Calculated properties

anatase titanium(IV) oxide (space group I4₁/amd, no. 141), -0.8% biaxial strain in the (001) plane / Buckingham (force field) / E(ε) − E(0): 1.964 meV atom⁻¹ / mean in-plane normal stress in the tension-positive convention: -3.502 GPa
CaCu₄P₂ (space group R-3m, no. 166), +1% biaxial strain in the (0001) plane, other dimensions held / PET-OMAD-S (machine-learned potential) / E(ε) − E(0): 2.440 meV atom⁻¹ / mean in-plane normal stress in the tension-positive convention: 2.672 GPa